Calculations on potassium metagallate (KGaO2) in I-42d, #122 with PET-OMAD-S (machine-learned potential) (remark: without LO-TO splitting) yield a top optical phonon of 743 cm-1.

With r2SCAN, we obtain for Ni5SiAs in P4/mmm, #123 (+1% axial strain in the [001] direction) (remark: without LO-TO splitting) a top optical phonon of 327 cm-1.